Computed values

We ran r2SCAN+U and HSE06 on F8Ni2Pt (#12) and found that its static dielectric constant is 5.0.
When CuFeO6Y2 (#14) is calculated with r2SCAN+U (remark: without LO-TO splitting), the highest zone-center phonon frequency is 587 cm-1.